DFT results

## α-cristobalite SiO2(101) with 4.9 single silanols per nm², band of the C-C stretch of CH bonded to two C (mixed with the bend of CH bonded to two C; the 2nd highest in wavenumber of 4 such; one mode per cell) at the reacting site after the step O-H* + SiPh(OMe)3 → O-SiPh(OMe)2* + MeOH, 1.6 nm² cell
r2SCAN+rVV10 results
remark: not checked against measurements; the product may have lower forms
infrared intensity (per cell, field normal to the surface): 0.4 km/mol

## Si(001)-2×1 surface without adsorbates, band of the bend of GeH bonded to three Si (2 modes per cell) at the reacting site after the step AsH3(g) → AsH2* + H* (at the two atoms of one dimer (bare Si and bare Ge)), 2.4 nm² supercell
DFT-PBEsol results
remark: not checked against measurements; the product may have lower forms
infrared intensity (per cell, field normal to the surface): 0.2 km/mol